According to PBEsol on HSE06 geometries, a C_O-C_O pair in ordered Hf0.5Zr0.5O2 (Pc, No. 7) (polar orthorhombic phase, Hf and Zr in alternate (001) planes, charge -1, spin 1/2, on the O site with 2 Hf and 2 Zr at a mean 2.19 Å and the O site with 2 Hf and 2 Zr at a mean 2.19 Å, about C1 symmetry, nucleus: Hf with 6 O at 2.04 to 2.28 Å and 1 C at 2.48 Å, 3.55 Å from the atom with the most spin, mean of 2 alike) (remark: this charge is never the stable one) has an integrated spin magnetization in the atom's Voronoi volume of 0.066 electrons.

At the PBEsol on HSE06 geometries level, a Si_Hf-Sc_Hf pair in ferroelectric orthorhombic hafnium(IV) oxide (charge -2, spin 1/2, about C1 symmetry, nucleus: Sc with 7 O at 2.13 to 2.35 Å, part of the defect, 3.25 Å from the atom with the most spin) (remark: the electron may be partly the host's own) shows an integrated spin magnetization in the atom's Voronoi volume of 0.011 electrons.